Calculated properties

When diffusion of the Si vacancy along the (103)[010] symmetric tilt grain boundary in C11b WSi2 is calculated with r²SCAN (remark: not checked against measurements), the defect segregation energy with respect to bulk WSi2 (negative = bound) is -1.24 eV.